Simulation summary

the (011) TeI₃Cl surface (Pmn2₁, No. 31) was studied in r2SCAN+rVV10, where its surface energy equals 0.17 J/m^2.

Within r2SCAN, the (13-3) Cu₂SiTe₃ surface (Cc, No. 9) (remark: may be polar) is found to have a surface energy of 0.36 J/m^2.

the (011) LiCaP surface (Pnma, No. 62) was studied in r2SCAN+U, where its surface energy equals 0.98 J/m^2.

Within r2SCAN, the (0001) RhCu₄ surface (R-3m, No. 166) is found to have a surface energy of 1.63 J/m^2.

the (110) TiCu₃Zn surface (Cmcm, No. 63) was studied in r2SCAN, where its surface energy equals 1.79 J/m^2.

the (151) Nb₃Rh₇ surface (Cmmm, No. 65) was studied in r2SCAN, where its surface energy equals 2.43 J/m^2.

the (311) rock-salt PaN surface was studied in r2SCAN+rVV10, where its surface energy equals 2.50 J/m^2.

The (102) surface of TiVCu (P4/nmm) was studied in r2SCAN, where its surface energy equals 2.27 J/m^2.

Within r2SCAN+rVV10, a (10-10) slab of kotulskite (PdTe) (P6₃/mmc, No. 194) is found to have a surface energy of 0.69 J/m^2.

The (20-21) surface of Sr3Al3NbSi2O14 (P321) was studied in r2SCAN (remark: may be polar), where its surface energy equals 1.39 J/m^2.

Within r2SCAN, the (110) LaY₂Ge₄ surface (Immm, No. 71) is found to have a surface energy of 0.88 J/m^2.

Within PBEsol, the (100) Zr₄Zn₂O surface (C2/m, No. 12) is found to have a surface energy of 1.62 J/m^2.

the (211) V₆CoNi surface (Pm-3, No. 200) (spin-restricted) was studied in r2SCAN, where its surface energy equals 3.12 J/m^2.

Within r2SCAN, a (100) slab of VO₂(B) (C2/m, No. 12) is found to have a surface energy of 0.82 J/m^2.

the (101) BaZnSbF surface (P4/nmm, No. 129) was studied in r2SCAN+rVV10, where its surface energy equals 0.63 J/m^2.

Within r2SCAN, the (01-15) HgZnSeS surface (R3m, No. 160) (remark: may be polar) is found to have a surface energy of 0.42 J/m^2.

Within r2SCAN, the (100) Ti₂SnO₆ surface (P4₂/mnm, No. 136) is found to have a surface energy of 1.03 J/m^2.

Within r2SCAN, the (001) Cu₂GaAlTe₂S₂ surface (C2, No. 5) is found to have a surface energy of 0.37 J/m^2.

the (111) TiVTc₂ surface (Fm-3m, No. 225) was studied in r2SCAN, where its surface energy equals 3.18 J/m^2.

the (103) BiSc₂O₂ surface (I4/mmm, No. 139) was studied in r2SCAN+rVV10, where its surface energy equals 0.98 J/m^2.

the (301) Ag₆ZnIn₂ surface (P4₂/mnm, No. 136) was studied in r2SCAN, where its surface energy equals 0.74 J/m^2.

The (11-1) surface of X2-Y2SiO5 (C2/c) was studied in r2SCAN, where its surface energy equals 1.28 J/m^2.

Within r2SCAN, the (101) CsAlTiO₄ surface (Imm2, No. 44) (remark: perhaps lowered by a distortion) is found to have a surface energy of 1.04 J/m^2.

A (11-1) slab of LuAM (Lu₄Al₂O₉) was studied in r2SCAN, where its surface energy equals 1.43 J/m^2.